Simulation summary

r2SCAN meta-GGA run on Hf3SiO8 (I-42m) finished: formation energy from the elements = -3.57 eV/atom
r2SCAN meta-GGA run on K2GeSe3 (P-1) finished: ρ_calc = 3.36 g/cm3, energy relative to competing phases = -14 meV/atom, cohesive energy = 3.21 eV/atom [expt.: density = 3.48 g/cm³ (triclinic, directly measured density)]
r2SCAN meta-GGA run on Mg2GaCr3S8 (R-3m) (remark: without scattering by spins) finished: κ_ph,a (300 K, r2SCAN BTE) = 10.96 W/mK, b-axis κ_l at T = 300 K obtained by solving the BTE with the r²SCAN functional = 10.96 W/mK, c-axis lattice thermal conductivity at 300 K from the Boltzmann transport equation with r2SCAN = 10.21 W/mK, lattice contribution to the thermal conductivity at 300 K (directional average, single isotope per element, r2SCAN + BTE) = 10.83 W/mK, r2SCAN Boltzmann-transport lattice thermal conductivity κ_l along the best-conducting direction at 300 K = 10.96 W/mK
Boltzmann equation in r2SCAN run on Sr3GaN3 (P6_3/m), temperature: 300 finished: isotropic average of the lattice thermal conductivity tensor at 300 K (Boltzmann transport, r2SCAN meta-GGA) = 5.23 W/mK, smallest eigenvalue of the κ_L tensor at 300 K (r2SCAN-BTE) = 4.44 W/mK, ratio of κ_L in the most conductive direction to that in the least conductive at 300 K (Boltzmann transport, r²SCAN) = 1.54, mean relative phonon linewidth at 300 K (BTE, r2SCAN) = 2.22 %, wave-like tunneling fraction of the lattice thermal conductivity at 300 K from the Boltzmann transport equation with r2SCAN = 4.15 %
r2SCAN meta-GGA run on Pa2ZnAl3 (P6_3/mmc) finished: ρ_calc = 8.72 g/cm3, energy relative to competing phases = -9 meV/atom, cohesive energy = 4.47 eV/atom, density of states at the Fermi energy = 0.82 per eV per atom
r2SCAN meta-GGA run on ScPt2 (Fd-3m) finished: formation energy from the elements = -1.01 eV/atom
vdW-DF3-opt2 run on Sc2GeTe4 (R-3m) finished: calculated direct band gap = 0.97 eV
HSEsol run on TbTiO3F (P2_1/c) finished: ρ_calc = 6.53 g/cm3, energy relative to competing phases = 14 meV/atom